First-principles data

Q: What does PBEsol give for Al5As4Sb (I-4m2) (remark: doubtful)?
A: The average high-frequency dielectric constant is 10.13, the average lattice thermal conductivity at room temperature is 33.17 W/(m K), the lattice thermal conductivity perpendicular to the c axis at room temperature is 39.02 W/(m K), the mean κ_lat of the monoisotopic crystal at room temperature is 33.40 W/(m K) and the n∞ (orientational average) is 3.183.

Q: What does r2SCAN give for Al2SSe2 (#109)?
A: The average high-frequency dielectric constant is 4.296, the n∞ (orientational average) is 2.073 and the birefringence (ne − no) is -0.025.

Q: What does PBEsol give for ZrSrO3 (#12)?
A: The average high-frequency dielectric constant is 4.079 and the n∞ (orientational average) is 2.020.

Task: estimate the r²SCAN+D4 result for Zn2HgBeMg2Te6 (#5).
Answer: average high-frequency dielectric constant 7.237 and n∞ (orientational average) 2.690

Q: What does PBEsol give for Al2AgAsTe2 (#119) (remark: doubtful)?
A: The average high-frequency dielectric constant is 9.746, the average lattice thermal conductivity at room temperature is 3.173 W/(m K), the lattice thermal conductivity perpendicular to the c axis at room temperature is 3.914 W/(m K), the mean κ_lat of the monoisotopic crystal at room temperature is 3.202 W/(m K) and the n∞ (orientational average) is 3.122.

Task: estimate the SG4 result for InK2CsCl6 (#146).
Answer: average high-frequency dielectric constant 2.491, n∞ (orientational average) 1.578 and birefringence (ne − no) -0.005

Task: estimate the r2SCAN result for AlAgSTe (#9).
Answer: average high-frequency dielectric constant 6.505 and n∞ (orientational average) 2.550

Q: What does r2SCAN give for In2CdZn3P2N8 (#1)?
A: The average high-frequency dielectric constant is 5.568 and the n∞ (orientational average) is 2.360.